DFT results

We ran r2SCAN meta-GGA on an O interstitial defect in 2H-AlN (in its lowest form at each charge) (remark: not checked against measurements) and found that its defect relaxation volume for q = 0 is 9.4 Å3, its slope of the defect formation energy versus biaxial strain in the (001) plane (tensile positive) for charge state 0 is -102 meV/%, its strain derivative of the defect formation energy for uniaxial stress along [100] (tensile strain positive), charge state 0, minimum over defect orientations is -53 meV/% and its strain sensitivity of the defect formation energy under [100] uniaxial tensile stress, signed maximum over orientations (q = 0) is -4 meV/%.
When *CH3C(CH2)O + *O → *CH3C(CH)O + *OH on Mo(110) is calculated with rev-vdW-DF2 (remark: this method missed its lab check), the activation energy relative to the separately adsorbed reactants is 1.35 eV.
When the second transition state in the aqueous cleavage of the Si-N bond of Si(NH2)F2-NHSiH3 (a cluster model of silicon nitride) by water (3 further explicit waters, in pure water, associative path; at this point: H transfer) is calculated with ωB97M-V/SMD//B3LYP-D4, the Si-N Wiberg bond order (bond to the leaving group) is 0.76, the net atomic charge of the silicon centre from intrinsic atomic orbitals is 1.87 e and the intrinsic atomic orbital (IAO) charge of the departing nitrogen is -1.19 e.
We ran LAK ΔSCF on r2SCAN geometries on an O atom (bonded to 1 W at 1.85 Å and 1 Hf at 1.95 Å with an angle of 127°; 2.7 Å from the defect's centre; 1.5 Å into the orthorhombic Hf0.5Zr0.5O2 from the electrode's outer plane that the polarization points away from) at F on O's site (1.9 Å into the orthorhombic Hf0.5Zr0.5O2 from the electrode's outer plane that the polarization points away from) in a stack of slab of orthorhombic Hf0.5Zr0.5O2 between the (001) faces of two tungsten electrodes, with a further 6.0 O atoms per square nanometre (remark: atoms' shifts narrowly missed their lab check; one small model of the interface; the stack has a lower, rebuilt form; the shift's zero is unsure by a few tenths of an eV) and found that its core-level O 1s binding-energy shift (relative to the mean line 3 to 5.5 Å from the metal in the orthorhombic Hf0.5Zr0.5O2 without the defect) is -0.37 eV.
When a Si dangling bond back-bonded to three Si atoms near the Al2O3/Si(001) interface (0.9 Å into the Si from interface 1, the upper (001) face of Si against Al2O3, total charge +1, reaction: Si-H + H in a bond of the channel → bare Si + H2) is calculated with HISS (remark: one path at one site in one model; an end point may not be fully relaxed; more than one step, with one saddle converged; the same calculation in HSE06 missed its lab check), the energy of the activated complex (ref. neutral DB alone, H2(g) and one hole at the Si VB edge) is 0.18 eV.
We ran LAK on r2SCAN geometries on an O atom (bonded to 2 In and 1 Ga; 3.29 Å from the defect) at interstitial H (charge +1; as a hydroxyl; nearest metals In at 2.6 Å, Ga at 2.8 Å, In at 2.8 Å, Ga at 3.0 Å and Ga at 3.0 Å) in amorphous oxide of In and Ga in the atomic ratio 1:1 (remark: such values missed their lab check; a learned potential made the glass) and found that its ¹⁷O quadrupole coupling constant (C_Q) is 5.18 MHz.
When SiCl2F2* → SiClF2* + Cl* on the Si-terminated tetragonal WSi2(112) surface is calculated with rev-vdW-DF2 (remark: this method missed its lab check; the saddle is mainly another motion than the bond's breaking), the forward barrier E_a,fwd, referenced to the adsorbed reactant is 0.39 eV and the E_a,app (from the gas-phase reactant) is 0.06 eV.
When the gas-phase ligand-exchange reaction HfF4 + AlH3 → HfHF3 + AlH2F is calculated with collision-limit rate theory on PW6B95-D3(BJ)//ωB97X-D3(BJ) (remark: not checked against measurements; no saddle was found, and the real rate may be far lower; the pair may be trapped as a complex), the log10 of the upper-bound bimolecular rate constant in cm³/(molecule·s) at 100 °C (high-pressure limit) is -11.9, the log10 of the upper-bound bimolecular rate constant in cm³/(molecule·s) at 200 °C (high-pressure limit) is -11.0, the log10 of the upper-bound bimolecular rate constant in cm³/(molecule·s) at 300 °C (high-pressure limit) is -10.5 and the log10 of the upper-bound bimolecular rate constant in cm³/(molecule·s) at 400 °C (high-pressure limit) is -10.2.